1. rhombohedral O₆SiSn₂Ti (space group #146), constrained to the Sn₂HfSiO₆ lattice: r2SCAN+rVV10 lowest optical phonon at the zone centre (negative if imaginary) 109.6 cm⁻¹
2. rhombohedral BaCuGaPd (space group #160), +3% biaxial strain parallel to (0001), zero out-of-plane strain: PET-OMAD-S (machine-learned potential) lowest optical phonon at the zone centre (negative if imaginary) 42.04 cm⁻¹
3. trigonal CdHgS₃Zn (space group #156): PET-MAD-S 1.6 (machine-learned potential) lowest optical phonon at the zone centre (negative if imaginary) 26.01 cm⁻¹, mean lattice thermal conductivity at 300 K 1.331 W/(m K), lattice thermal conductivity across the c axis at 300 K 1.649 W/(m K), lattice thermal conductivity along the c axis at 300 K 0.695 W/(m K), mean lattice thermal conductivity at 300 K with a single isotope of each element 1.348 W/(m K)
4. Pd3Co2CuIn6 (space group R-3): GGA-PBEsol lowest optical phonon at the zone centre (negative if imaginary) 43.81 cm⁻¹